α-quartz SiO2(0001) terminated by 9.7 geminal silanols per nm², after OH → Cl exchange of 9.7 per nm², in-plane supercell area: 1.44 nm2 by r²SCAN+rVV10 (remark: a rebuilt layer, which a real surface needn't reach) → number of cleaved back bonds in the supercell 2
pristine monoclinic WO3(001) slab after adding 2.8 HCl per nm² as adsorbate, in-plane supercell area: 1.08 nm2 by r²SCAN+rVV10 → number of cleaved back bonds in the supercell 0
Nb(110) slab, initially bare, with I surface coverage of 4.3 atoms per square nanometre, in-plane supercell area: 0.92 nm2 by r²SCAN+rVV10 → number of cleaved back bonds in the supercell 0
initially bare Cu2O(111), after adsorbing 9.7 HCl per nm², 1.24 nm² cell by r²SCAN+rVV10 (remark: a rebuilt layer, which a real surface needn't reach) → number of cleaved back bonds in the supercell 35
0.8 HF nm⁻² adsorbed on fluorinated anatase TiO2(001) bearing 4.7 terminal F nm⁻², in-plane supercell area: 1.28 nm2 by r²SCAN+rVV10 (remark: a rebuilt layer, which a real surface needn't reach) → number of cleaved back bonds in the supercell 1
Br-covered ZrN(100) at a coverage of 1.2 Br atoms/nm², starting from the clean surface, in-plane supercell area: 0.84 nm2 by r²SCAN+rVV10 → number of cleaved back bonds in the supercell 0
GaN(10-10) with each uppermost Ga singly capped by F and each uppermost N by H, at 2.0 adsorbed HF per nm², in-plane supercell area: 0.99 nm2 by r²SCAN+rVV10 → number of cleaved back bonds in the supercell 0
initially bare Au(111), after adsorbing 3.4 F per nm², 0.87 nm² cell by r²SCAN+rVV10 → number of cleaved back bonds in the supercell 0